Computed values

* CoNi (11-20) surface (P-6m2), 4.9 Å thick film: r²SCAN magnetic moment per atom 1.36 μB/atom
* ordered Al$_{0.75}$Ga$_{0.25}$N (P3m1): GGA-PBEsol V/N 10.7 A^3/atom